With r²SCAN+rVV10, we obtain for a surface O atom (bonded to Si, and to Ga of the adsorbate; 0.3 Å below the adsorbate-free surface's top heavy atom) beside the adsorbed product of the step O-GaEt2* → O-GaHEt* + CH2=CH2 (earlier: GaEt3 binds at O-H and loses Et as C2H6) on OH-terminated α-cristobalite SiO₂(101) bearing 4.9 single Si–OH groups per square nanometer (adsorbate coverage of 0.61 per nm²) (remark: the product may have lower forms) an O–Si bond length of 1.58 Å and an O–Ga bond length to the adsorbate of 1.84 Å.